Relaxed structures from a DFT study of these cases:
- an O vacancy with added 2 H near the interface of HfO2/SiO2 on Si0.75Ge0.25(001) strained to Si
- an O vacancy near the interface of HfO2/SiO2 on Si0.75Ge0.25(001) strained to Si

They can include metastable forms and reference structures, such as a clean host or a free molecule. Learned potentials proposed many of the starting structures, and made any amorphous part.

A periodic cell (Ge22H5Hf33O130Si100, charge -1), relaxed in r2SCAN:
290
Lattice="10.8885 0 0 0 10.8885 0 1.0626 -0.3853 38.1647" pbc="T T T"
O 2.825 2.775 0.084
O 8.289 8.146 0.127
Si 4.034 3.869 0.227
Si 9.46 9.276 0.201
Si 1.579 1.754 0.333
Si 1.98 7.06 0.296
Si 4.047 9.394 0.273
Si 7.188 6.987 0.401
Si 7.487 1.806 0.488
Si 9.124 3.576 0.483
Ge 2.808 0.06 1.538
Si 0.223 8.14 1.496
Si 8.496 0.056 1.634
Si 5.659 2.777 1.605
Si 3.052 5.512 1.639
Ge 5.565 8.186 1.621
Ge 8.283 5.394 1.728
Ge 10.934 2.759 1.762
Si 4.272 1.38 2.931
Ge 1.534 4.218 2.99
Si 9.785 6.795 2.954
Si 1.496 9.527 2.963
Ge 6.994 9.621 2.959
Si 6.894 4.097 3.128
Si 4.313 6.815 3.106
Si 9.743 1.3 3.172
Ge 2.906 2.74 4.345
Ge 8.375 8.164 4.333
Si 5.586 0.045 4.363
Si 8.319 2.718 4.421
Si 0.175 5.513 4.424
Si 2.884 8.205 4.362
Si 0.232 -0.042 4.462
Si 5.625 5.477 4.506
Si 6.945 1.372 5.743
Si 1.535 6.859 5.745
Si 1.561 1.374 5.789
Si 4.229 4.108 5.771
Si 9.706 4.104 5.768
Si 7.015 6.838 5.809
Si 9.709 9.522 5.759
Si 4.256 9.555 5.757
Ge 8.321 0.002 7.12
Ge 5.579 2.72 7.132
Si 11.068 2.738 7.142
Ge 2.873 5.481 7.144
Si 5.626 8.199 7.149
Si 2.934 0.049 7.152
Si 8.379 5.481 7.156
Ge 11.032 8.151 7.157
Si 9.702 1.373 8.498
Si 1.51 4.108 8.535
Ge 6.964 4.13 8.519
Si 4.282 6.821 8.52
Si 6.97 9.541 8.549
Ge 1.53 9.575 8.52
Si 4.257 1.376 8.575
Si 9.686 6.806 8.589
Si 5.648 0.029 9.923
Si 10.996 0.009 9.887
Ge 8.323 2.702 9.913
Si 2.912 2.796 9.892
Si 5.591 5.471 9.923
Si 11.061 5.452 9.933
Ge 2.924 8.177 9.919
Si 8.315 8.187 9.933
Si 1.513 1.393 11.116
Si 4.273 4.12 11.346
Si 9.666 4.104 11.252
Si 1.532 6.817 11.299
Si 6.932 6.829 11.275
Si 4.322 9.551 11.265
Si 9.65 9.558 11.329
Si 6.963 1.36 11.365
Ge 2.904 0.087 12.49
Ge 11.018 2.659 12.526
Ge 8.29 5.455 12.649
Si 11.057 8.19 12.641
Si 5.624 2.732 12.749
Si 2.94 5.547 12.686
Ge 5.612 8.182 12.738
Si 8.284 -0.003 12.768
Ge 1.517 4.09 13.854
Si 1.578 9.601 13.873
Si 4.238 1.316 14.042
Si 9.722 1.329 14.046
Si 9.688 6.851 13.994
Si 6.947 4.108 14.149
Si 4.171 6.91 14.208
Ge 6.96 9.545 14.295
Si 2.612 2.517 15.183
Si 10.881 5.254 15.191
Si 0.491 0.197 15.303
Si 8.689 2.99 15.307
Si 5.82 5.774 15.446
Si 3.142 8.754 15.389
Si 4.974 10.402 15.391
Si 8.229 7.886 15.52
O 1.518 1.414 15.687
O 9.788 4.136 15.755
O 7.023 6.813 15.791
H 0.79 5.872 16.266
O 3.107 3.286 16.523
O 8.201 2.214 16.658
O 11.131 10.322 16.716
H 5.252 -0.027 16.782
O 2.306 8.611 16.817
O 5.172 5.39 16.892
O 9.02 8.221 16.875
Si 1.076 9.302 17.704
Si 2.663 3.289 18.081
O 6.56 3.552 18.11
Si 7.953 2.727 18.176
O 1.158 3.878 18.248
O 10.338 5.913 18.16
Si 5.368 4.622 18.293
H 8.154 6.648 18.276
Si 9.478 7.363 18.316
O 10.96 8.277 18.373
O 2.741 1.773 18.623
O 9.318 3.478 18.639
O 3.899 4.1 18.775
Si 10.62 4.486 18.802
O 1.849 10.184 18.853
O 7.586 1.488 19.129
O 5.908 5.564 19.494
Si 2.069 0.7 19.615
O 9.066 7.847 19.935
O 0.616 1.337 20.026
O 6.761 10.073 20.166
Si 7.623 0.549 20.429
O 10.8 4.663 20.403
O 9.21 0.258 20.69
O 2.963 0.555 20.961
Si 6.409 5.166 20.98
Si 10.492 1.056 21.228
O 7.863 4.518 21.242
Hf 6.056 8.765 21.443
Si 9.212 8.012 21.493
O 5.308 4.135 21.627
O 6.407 6.625 21.707
O 7.112 1.237 21.797
O 3.266 5.758 21.839
Hf 9.755 4.477 21.977
O 10.275 9.019 22.039
O 10.09 2.415 22.102
O 4.204 8.214 22.082
O 2.847 3.146 22.29
Si 3.897 4.355 22.345
O 9.362 6.572 22.319
O 1.586 7.741 22.313
O 7.831 8.533 22.322
O 11.253 0.332 22.474
Si 3.038 7.19 22.542
O 5.482 10.227 22.726
Hf 3.12 1.043 22.862
O 11.313 4.818 23.331
Hf 0.767 9.261 23.356
Hf 7.589 6.611 23.528
O 2.683 9.977 23.452
Hf 6.6 0.835 23.665
O 4.882 1.891 23.711
O 1.654 1.838 23.952
O 3.858 4.564 24.013
O 6.482 4.968 24.008
Hf 10.485 1.559 24.109
O 8.446 1.955 24.187
O 8.877 4.846 24.156
O 3.355 7.187 24.221
O 5.892 7.572 24.265
Hf 4.49 9.18 24.288
Hf 1.869 3.842 24.359
Hf 10.443 6.039 24.896
O 11.499 7.83 24.857
O 10.688 10.623 24.899
O 8.746 7.442 24.98
O 6.252 10.133 25.052
Hf 7.529 3.582 25.188
Hf 5.05 5.888 25.165
O 3.748 0.31 25.293
O 11.014 3.064 25.437
O 6.58 1.659 25.683
O 1.387 5.475 25.654
Hf 4.539 2.17 25.856
O 2.735 3.022 26.096
O 5.604 3.986 26.129
Hf 2.182 7.308 26.191
O 3.736 8.754 26.204
O 6.714 6.257 26.51
O 3.772 5.998 26.69
O 8.638 9.762 26.687
O 9.808 5.987 26.784
Hf 6.86 -0.247 26.903
O 1.486 0.768 27.043
Hf 8.316 7.57 26.957
Hf 10.555 10.42 26.953
O 8.011 3.739 27.088
O 1.305 9.115 27.054
Hf 3.055 10.461 27.088
O 9.948 1.444 27.214
Hf 0.96 2.707 27.326
O 4.708 0.921 27.544
O 6.514 8.827 27.726
Hf 6.521 4.902 28.063
O 9.988 7.93 28.203
O 1.962 6.895 28.255
O 7.281 1.126 28.35
O 10.406 3.9 28.378
Hf 8.894 2.484 28.547
O 2.244 3.786 28.506
O 4.906 3.69 28.667
Hf 3.4 5.459 28.673
O 8.039 6.15 28.727
Hf 9.971 5.841 28.915
O 5.236 6.396 29.022
O 10.634 10.324 29.041
O 2.79 9.697 29.062
Hf 0.847 8.498 29.15
Hf 5.603 1.874 29.356
O 0.929 1.855 29.531
Hf 5.774 8.329 29.549
O 7.304 3.445 29.575
O 5.423 10.482 29.837
O 3.737 1.498 30.074
O 11.08 6.92 30.292
O 9.28 1.862 30.45
Hf 2.364 2.956 30.371
O 7.39 8.193 30.529
O 2.91 5.106 30.562
Hf 3.626 10.358 30.699
Hf 10.903 0.475 30.752
O 9.537 4.647 30.906
O 4.425 8.465 31.072
O 0.909 9.347 31.063
O 5.853 2.489 31.409
Hf 7.928 3.223 31.557
O 1.951 0.837 31.773
O 1.055 3.672 31.825
Si 10.574 4.486 32.123
Si 7.71 8.388 32.099
O 3.498 3.363 32.246
O 7.071 4.913 32.229
Hf 11.159 7.849 32.302
O 2.389 7.199 32.428
O 9.167 7.823 32.373
O 9.882 0.079 32.45
O 7.461 9.935 32.475
Hf 2.507 5.168 32.622
Si 4.832 2.585 32.678
O 7.803 1.689 32.801
O 11.229 5.794 32.796
O 6.499 7.574 32.915
O 3.213 9.82 32.88
Si 8.406 0.229 33.085
O 4.262 1.101 33.057
O 4.72 5.926 33.103
Hf 4.052 7.934 33.121
Si 2.748 0.458 33.16
O 9.749 3.568 33.221
Si 6.369 5.921 33.242
O 5.437 3.308 34.011
O 11.192 8.71 34.095
O 1.916 0.765 34.474
O 2.432 5.171 34.588
O 8.252 0.043 34.71
O 7.178 5.819 34.657
Si 9.966 3.418 34.879
O 3.412 7.586 34.985
O 11.494 2.872 35.215
O 8.775 2.489 35.422
O 9.627 4.897 35.424
O 9.251 7.452 35.398
O 3.475 2.53 35.487
Si 5.102 2.786 35.534
Si 10.749 8.124 35.521
Si 1.943 1.951 35.587
Si 8.478 6.045 35.613
Si 2.43 6.426 35.602
Si 7.79 1.221 35.712
O 6.178 1.55 35.67
O 11.812 6.961 35.887
O 5.433 3.781 36.785
O 10.8 9.2 36.769
O 1.84 1.262 37.049
O 2.83 5.847 37.074
O 7.856 5.973 37.111
O 8.107 0.754 37.217
H 5.759 9.581 37.229
H 10.69 3.626 37.332
O 3.992 7.913 37.967

A periodic cell (Ge22H5Hf33O130Si100, charge +1), relaxed in r2SCAN:
290
Lattice="10.8885 0 0 0 10.8885 0 1.0626 -0.3853 38.1647" pbc="T T T"
O 2.815 2.772 0.058
O 8.282 8.142 0.112
Si 4.028 3.86 0.224
Si 9.456 9.268 0.212
Si 1.575 1.748 0.324
Si 1.977 7.056 0.302
Si 4.038 9.391 0.285
Si 7.187 6.979 0.405
Si 7.482 1.801 0.493
Si 9.115 3.574 0.487
Ge 2.799 0.06 1.55
Si 0.217 8.134 1.51
Si 8.488 0.051 1.645
Si 5.649 2.77 1.61
Si 3.047 5.505 1.645
Ge 5.559 8.179 1.629
Ge 8.279 5.393 1.741
Ge 10.93 2.754 1.76
Si 4.26 1.383 2.948
Ge 1.523 4.216 3.002
Si 9.775 6.796 2.976
Si 1.485 9.53 2.978
Ge 6.984 9.618 2.976
Si 6.882 4.098 3.137
Si 4.303 6.814 3.118
Si 9.733 1.304 3.183
Si 5.577 0.049 4.383
Ge 2.895 2.744 4.368
Si 8.307 2.725 4.437
Si 0.168 5.514 4.446
Si 2.876 8.209 4.379
Ge 8.365 8.168 4.36
Si 0.221 -0.036 4.48
Si 5.617 5.479 4.521
Si 1.547 1.38 5.817
Si 6.93 1.384 5.767
Si 4.219 4.118 5.796
Si 9.691 4.112 5.794
Si 7 6.842 5.836
Si 1.525 6.868 5.769
Si 9.699 9.533 5.787
Si 4.243 9.563 5.782
Ge 8.313 0.023 7.147
Si 2.921 0.057 7.185
Ge 5.56 2.729 7.168
Si 11.053 2.747 7.172
Ge 2.866 5.496 7.171
Si 8.366 5.491 7.191
Si 5.613 8.209 7.177
Ge 11.025 8.164 7.189
Si 9.688 1.39 8.543
Si 4.231 1.39 8.62
Si 1.498 4.125 8.557
Ge 6.949 4.137 8.558
Si 4.265 6.841 8.559
Si 9.673 6.824 8.626
Ge 1.517 9.591 8.567
Si 6.958 9.562 8.569
Si 10.983 0.029 9.941
Si 2.87 2.811 9.938
Si 5.639 0.043 9.955
Ge 8.308 2.716 9.968
Si 5.576 5.489 9.959
Si 11.055 5.465 9.963
Ge 2.909 8.195 9.976
Si 8.309 8.229 9.962
Si 1.463 1.429 11.2
Si 9.665 4.127 11.295
Si 6.924 6.871 11.287
Si 4.312 9.586 11.314
Si 6.951 1.356 11.419
Si 4.243 4.138 11.373
Si 1.505 6.83 11.352
Si 9.636 9.589 11.395
Ge 2.901 0.136 12.54
Ge 10.943 2.672 12.645
Ge 8.31 5.528 12.651
Si 2.909 5.55 12.734
Si 11.038 8.213 12.706
Si 5.599 2.748 12.76
Ge 5.614 8.203 12.773
Si 8.278 0.019 12.869
Ge 1.492 4.097 13.931
Si 1.571 9.637 13.908
Si 4.234 1.363 14.107
Si 6.952 4.164 14.069
Si 9.679 6.877 14.094
Si 9.626 1.379 14.241
Si 4.17 6.925 14.221
Ge 6.96 9.533 14.379
Si 0.477 0.219 15.349
Si 2.587 2.531 15.268
Si 10.855 5.258 15.271
Si 8.548 3.122 15.449
Si 5.814 5.736 15.402
Si 3.191 8.792 15.374
Si 4.987 10.439 15.43
Si 8.174 7.835 15.65
O 1.524 1.399 15.793
O 9.739 4.182 15.887
O 6.988 6.748 15.949
H 0.74 5.889 16.364
O 3.023 3.326 16.617
H 5.222 -0.028 16.843
O 7.771 2.698 16.837
O 5.174 5.101 16.759
O 11.141 10.276 16.757
O 2.417 8.645 16.856
O 8.855 8.076 17.144
Si 1.24 9.392 17.706
Si 2.59 3.421 18.159
O 10.032 5.942 18.216
O 1.057 3.991 18.293
Si 7.732 3.044 18.418
Si 5.205 4.96 18.355
Si 9.757 7.528 18.375
O 11.174 8.303 18.442
O 2.739 1.957 18.813
O 9.248 3.512 18.82
O 6.57 4.157 18.755
O 3.766 4.336 18.835
O 1.97 10.297 18.84
Si 10.521 4.54 18.875
O 5.232 6.423 19.125
O 7.31 1.7 19.219
H 4.332 6.621 19.408
Si 2.103 0.778 19.692
O 8.963 7.75 19.816
O 0.609 1.307 20.073
O 6.721 10.111 20.165
Si 7.509 0.642 20.42
O 10.784 4.825 20.443
O 9.121 0.393 20.579
O 2.965 0.546 21.041
Si 10.426 1.065 21.224
Si 9.197 7.956 21.398
Hf 6.038 8.696 21.352
O 5.176 4.065 21.53
O 7.888 4.212 21.515
O 3.168 5.723 21.729
O 6.507 6.505 21.661
O 10.326 8.952 21.796
O 7.062 1.228 21.853
Si 6.508 4.898 21.889
O 4.19 8.133 21.895
Hf 9.818 4.467 22.045
O 10.142 2.428 22.133
O 1.564 7.714 22.25
O 2.744 3.092 22.299
Si 3.759 4.32 22.258
O 9.331 6.556 22.267
O 7.847 8.509 22.255
O 11.076 0.26 22.489
Si 3.018 7.165 22.452
O 5.497 10.137 22.711
Hf 3.151 0.999 22.945
Hf 0.721 9.216 23.276
O 11.325 4.818 23.387
O 2.642 9.911 23.427
O 6.49 4.954 23.605
Hf 7.681 6.783 23.624
Hf 6.591 0.771 23.699
O 4.914 1.883 23.73
O 3.816 4.581 23.911
O 1.626 1.754 23.96
Hf 10.476 1.489 24.139
O 3.384 7.176 24.125
O 8.445 1.94 24.181
O 8.849 4.943 24.221
O 5.893 7.565 24.206
Hf 4.477 9.157 24.265
Hf 1.868 3.77 24.381
O 11.559 7.785 24.808
O 10.669 10.538 24.893
Hf 5.035 5.84 25.049
Hf 10.498 6.018 24.963
O 8.877 7.554 25.003
Hf 7.573 3.551 25.14
O 6.234 10.071 25.072
O 3.745 0.298 25.228
O 11.022 3.044 25.438
O 6.61 1.591 25.716
O 1.444 5.438 25.684
O 5.643 3.96 25.829
Hf 4.587 2.122 25.911
O 2.775 2.981 26.071
Hf 2.219 7.293 26.16
O 3.754 8.73 26.17
O 6.841 6.123 26.268
O 3.862 5.991 26.605
O 8.626 9.754 26.726
O 9.847 5.967 26.814
Hf 6.81 10.582 26.943
O 1.494 0.733 26.998
O 8.026 3.667 27.026
Hf 8.352 7.582 26.989
O 1.31 9.064 27.034
Hf 10.553 10.383 26.961
Hf 3.042 10.415 27.07
O 9.967 1.415 27.191
Hf 0.969 2.666 27.343
O 4.749 0.771 27.512
O 6.541 8.697 27.691
Hf 6.569 4.87 27.965
O 2.047 6.879 28.222
O 9.988 7.915 28.218
O 7.315 1.075 28.355
O 4.997 3.528 28.364
O 10.414 3.874 28.368
Hf 8.912 2.438 28.547
O 2.291 3.733 28.481
Hf 3.411 5.414 28.624
O 8.022 6.142 28.66
Hf 9.967 5.801 28.947
O 5.279 6.288 28.939
O 2.79 9.691 29.038
O 10.662 10.294 29.03
Hf 0.874 8.467 29.152
Hf 5.65 1.842 29.335
O 0.946 1.825 29.487
O 7.324 3.45 29.526
Hf 5.797 8.24 29.539
O 5.47 10.403 29.779
O 3.781 1.469 30.02
O 11.136 6.864 30.253
O 9.308 1.855 30.431
Hf 2.383 2.906 30.37
O 3.023 5.035 30.514
O 7.405 8.125 30.52
Hf 3.683 10.32 30.668
Hf 10.928 0.443 30.753
O 9.544 4.657 30.877
O 4.428 8.403 31.014
O 0.907 9.314 31.051
O 5.852 2.515 31.358
Hf 7.938 3.219 31.549
O 1.978 0.828 31.728
O 1.065 3.683 31.764
Si 10.584 4.481 32.1
Si 7.728 8.352 32.091
O 3.489 3.313 32.246
O 7.088 4.903 32.214
O 9.19 7.787 32.343
Hf 11.181 7.831 32.329
O 9.889 0.071 32.427
O 2.412 7.17 32.395
O 7.485 9.905 32.435
Hf 2.535 5.146 32.613
O 7.789 1.659 32.741
Si 4.85 2.565 32.659
O 11.245 5.778 32.783
O 3.234 9.796 32.816
O 6.508 7.553 32.907
O 4.305 1.057 32.983
Si 8.407 0.21 33.065
Si 2.78 0.439 33.122
O 4.733 5.901 33.08
Hf 4.069 7.907 33.12
O 9.754 3.549 33.176
Si 6.383 5.897 33.243
O 5.454 3.285 33.987
O 11.194 8.704 34.091
O 1.949 0.745 34.432
O 2.452 5.162 34.561
O 8.245 0.031 34.682
O 7.186 5.796 34.652
Si 9.976 3.396 34.854
O 3.418 7.567 34.955
O 11.507 2.845 35.165
O 3.488 2.511 35.442
O 8.778 2.467 35.368
O 9.637 4.878 35.383
O 9.257 7.434 35.376
Si 5.113 2.771 35.526
Si 10.75 8.111 35.527
O 6.186 1.533 35.646
Si 1.958 1.927 35.563
Si 8.491 6.024 35.613
Si 2.437 6.409 35.598
Si 7.797 1.206 35.703
O 11.816 6.939 35.847
O 5.435 3.767 36.772
O 10.811 9.179 36.771
O 1.85 1.247 37.023
O 2.836 5.844 37.065
O 7.878 5.949 37.108
O 8.125 0.755 37.204
H 5.75 9.582 37.241
H 10.664 3.611 37.322
O 3.982 7.912 37.964

A periodic cell (Ge22H5Hf33O130Si100, charge -1), relaxed in r2SCAN:
290
Lattice="10.8885 0 0 0 10.8885 0 1.0626 -0.3853 38.1647" pbc="T T T"
O 2.82 2.8 0.085
O 8.285 8.17 0.122
Si 4.033 3.889 0.224
Si 9.46 9.296 0.194
Si 1.578 1.776 0.336
Si 1.98 7.082 0.296
Si 4.044 9.421 0.282
Si 7.187 7.008 0.397
Si 7.487 1.829 0.492
Si 9.123 3.602 0.487
Ge 2.807 0.088 1.55
Si 0.222 8.165 1.499
Si 8.5 0.079 1.636
Si 5.657 2.802 1.61
Si 3.054 5.536 1.64
Ge 5.566 8.21 1.625
Ge 8.283 5.422 1.734
Ge 10.935 2.786 1.767
Si 4.27 1.411 2.943
Ge 1.533 4.247 2.998
Si 9.782 6.826 2.966
Si 1.492 9.555 2.971
Ge 6.995 9.648 2.967
Si 6.89 4.128 3.134
Si 4.311 6.843 3.111
Si 9.741 1.329 3.178
Si 5.588 0.077 4.375
Ge 2.905 2.773 4.361
Si 8.317 2.752 4.429
Si 0.176 5.545 4.436
Si 2.884 8.237 4.37
Ge 8.374 8.197 4.351
Si 0.231 -0.009 4.472
Si 5.623 5.51 4.514
Si 1.556 1.407 5.806
Si 6.943 1.41 5.756
Si 4.228 4.147 5.787
Si 9.702 4.138 5.782
Si 1.535 6.896 5.758
Si 7.008 6.872 5.826
Si 4.253 9.59 5.77
Si 9.71 9.56 5.777
Ge 8.323 0.047 7.138
Si 2.933 0.084 7.169
Ge 5.578 2.761 7.151
Si 11.063 2.774 7.161
Ge 2.873 5.523 7.163
Si 8.375 5.517 7.173
Si 5.621 8.238 7.169
Ge 11.037 8.191 7.176
Si 9.698 1.417 8.53
Si 1.505 4.151 8.55
Ge 6.963 4.168 8.546
Si 4.276 6.865 8.55
Si 4.251 1.418 8.592
Si 9.683 6.847 8.602
Ge 1.534 9.614 8.55
Si 6.969 9.588 8.562
Si 5.651 0.079 9.938
Si 10.997 0.051 9.918
Si 2.903 2.84 9.908
Si 5.593 5.517 9.949
Si 11.051 5.491 9.949
Si 8.32 8.239 9.944
Ge 8.322 2.749 9.956
Ge 2.921 8.218 9.965
Si 1.499 1.452 11.147
Si 9.664 4.16 11.297
Si 1.504 6.851 11.331
Si 6.942 6.888 11.287
Si 4.338 9.606 11.291
Si 6.955 1.403 11.405
Si 4.263 4.163 11.361
Si 9.647 9.601 11.362
Ge 2.915 0.152 12.498
Ge 11.004 2.708 12.581
Ge 8.286 5.529 12.688
Si 2.922 5.58 12.7
Si 11.033 8.224 12.691
Si 8.292 0.045 12.809
Si 5.62 2.795 12.778
Ge 5.644 8.238 12.762
Ge 1.53 4.116 13.909
Si 1.59 9.648 13.86
Si 4.239 1.371 14.067
Si 9.689 1.394 14.115
Si 9.679 6.889 14.097
Si 6.932 4.198 14.172
Si 4.193 6.937 14.173
Ge 7.005 9.584 14.36
Si 10.882 5.265 15.246
Si 0.484 0.218 15.293
Si 2.603 2.53 15.251
Si 3.207 8.796 15.32
Si 8.624 3.074 15.366
Si 5 10.454 15.39
Si 5.755 5.799 15.504
O 1.518 1.403 15.734
Si 8.186 7.873 15.662
O 9.787 4.157 15.817
O 6.883 6.932 15.871
H 0.768 5.892 16.336
O 3.08 3.289 16.579
O 8.003 2.358 16.684
O 11.134 10.26 16.685
H 5.221 0.002 16.799
O 4.892 5.397 16.816
O 2.415 8.655 16.781
O 8.864 8.03 17.157
H 6.981 4.887 17.345
Si 1.241 9.388 17.65
Si 2.735 3.458 18.157
Si 5.623 4.644 18.153
O 10.094 5.906 18.2
Si 7.864 2.684 18.272
O 1.164 4.027 18.264
Si 9.791 7.48 18.383
O 11.192 8.293 18.385
O 6.364 3.2 18.636
O 9.279 3.456 18.661
O 2.713 1.957 18.774
O 4.005 4.234 18.754
Si 10.569 4.468 18.817
O 1.972 10.305 18.763
O 7.842 1.263 19.042
O 6.031 5.629 19.438
Si 2.078 0.781 19.637
O 9.043 7.713 19.836
O 11.44 1.239 20.018
O 6.752 9.986 20.129
Si 7.632 0.453 20.402
O 10.767 4.694 20.404
O 9.178 0.114 20.824
Si 6.41 5.13 20.916
O 2.923 0.536 20.996
Si 10.462 0.967 21.247
O 7.859 4.49 21.271
Si 9.23 7.939 21.43
Hf 6.048 8.697 21.421
O 5.313 4.111 21.587
O 7.059 1.201 21.719
O 6.403 6.581 21.703
O 3.264 5.702 21.832
O 10.381 8.908 21.839
Hf 9.74 4.406 21.983
O 10.093 2.353 22.09
O 4.197 8.168 22.078
O 7.873 8.493 22.237
O 2.851 3.101 22.305
Si 3.914 4.305 22.325
O 9.368 6.522 22.273
O 1.593 7.662 22.314
O 11.227 0.258 22.497
Si 3.048 7.127 22.539
O 5.496 10.17 22.7
Hf 3.116 0.996 22.896
O 11.314 4.775 23.318
Hf 0.756 9.195 23.305
O 2.66 9.908 23.445
Hf 7.595 6.545 23.484
Hf 6.599 0.808 23.61
O 4.894 1.863 23.686
O 1.633 1.8 23.943
O 3.876 4.519 24.001
O 6.488 4.922 24.008
Hf 10.477 1.508 24.118
O 8.438 1.916 24.147
O 8.883 4.802 24.128
O 3.371 7.135 24.216
O 5.909 7.533 24.235
Hf 1.874 3.806 24.337
Hf 4.498 9.129 24.259
O 11.493 7.789 24.833
Hf 10.448 5.995 24.882
O 8.743 7.395 24.943
O 10.669 10.565 24.888
O 6.236 10.115 25.027
O 3.723 0.3 25.242
Hf 7.53 3.539 25.177
Hf 5.055 5.854 25.152
O 11.009 3.035 25.427
O 1.394 5.442 25.637
O 6.585 1.632 25.655
Hf 4.545 2.147 25.831
O 2.736 2.987 26.078
O 5.607 3.956 26.128
Hf 2.184 7.279 26.172
O 3.736 8.733 26.174
O 6.711 6.234 26.501
O 3.778 5.975 26.68
O 8.627 9.726 26.662
O 9.805 5.957 26.766
Hf 6.853 -0.271 26.875
Hf 8.316 7.54 26.925
Hf 10.545 10.379 26.942
O 1.472 0.739 27.022
O 1.306 9.086 27.029
O 8.013 3.714 27.074
Hf 3.048 10.439 27.05
O 9.936 1.408 27.19
Hf 0.961 2.68 27.312
O 4.703 0.891 27.51
O 6.5 8.81 27.708
Hf 6.523 4.879 28.055
O 1.962 6.87 28.236
O 9.996 7.912 28.168
O 7.272 1.103 28.329
O 10.403 3.874 28.363
Hf 8.892 2.454 28.53
O 2.244 3.765 28.491
O 4.906 3.672 28.665
Hf 3.404 5.437 28.662
O 8.045 6.131 28.712
Hf 9.975 5.82 28.896
O 5.24 6.377 29.014
O 2.793 9.68 29.028
O 10.632 10.299 29.032
Hf 0.853 8.478 29.131
Hf 5.6 1.847 29.347
O 0.93 1.834 29.517
Hf 5.772 8.318 29.534
O 7.308 3.423 29.561
O 5.415 10.473 29.827
O 3.731 1.482 30.057
O 11.075 6.909 30.274
O 9.28 1.839 30.434
Hf 2.362 2.943 30.36
O 2.9 5.094 30.55
O 7.391 8.197 30.514
Hf 10.904 0.457 30.74
Hf 3.608 10.34 30.678
O 9.543 4.629 30.894
O 0.933 9.332 31.044
O 4.418 8.452 31.053
O 5.857 2.47 31.398
Hf 7.932 3.209 31.543
O 1.952 0.828 31.766
O 1.059 3.657 31.821
Si 10.579 4.474 32.113
Si 7.715 8.381 32.085
O 3.507 3.356 32.23
O 7.075 4.897 32.222
Hf 11.167 7.84 32.288
O 9.888 0.063 32.442
O 2.394 7.188 32.418
O 9.173 7.815 32.353
O 7.467 9.924 32.478
Hf 2.514 5.157 32.616
Si 4.837 2.575 32.669
O 7.813 1.68 32.792
O 11.235 5.786 32.779
O 6.504 7.561 32.896
O 3.217 9.813 32.868
Si 8.414 0.22 33.083
O 4.264 1.097 33.057
O 4.725 5.917 33.094
Hf 4.058 7.927 33.107
Si 2.752 0.451 33.153
O 9.754 3.565 33.217
Si 6.375 5.91 33.232
O 5.44 3.304 34.002
O 11.195 8.704 34.08
O 1.923 0.763 34.469
O 2.436 5.174 34.583
O 7.184 5.817 34.649
O 8.26 0.046 34.71
Si 9.971 3.42 34.875
O 3.418 7.587 34.972
O 11.499 2.871 35.212
O 8.779 2.493 35.417
O 9.631 4.9 35.419
O 9.255 7.455 35.39
O 3.48 2.53 35.483
Si 5.106 2.788 35.528
Si 10.754 8.127 35.512
Si 1.948 1.95 35.583
Si 8.482 6.048 35.608
Si 2.436 6.432 35.596
Si 7.796 1.226 35.711
O 6.184 1.554 35.667
O 11.817 6.967 35.88
O 5.435 3.787 36.778
O 10.804 9.207 36.759
O 1.844 1.269 37.05
O 2.839 5.867 37.072
O 7.861 5.986 37.109
O 8.111 0.77 37.22
H 5.754 9.61 37.238
H 10.69 3.651 37.335
O 3.988 7.941 37.971
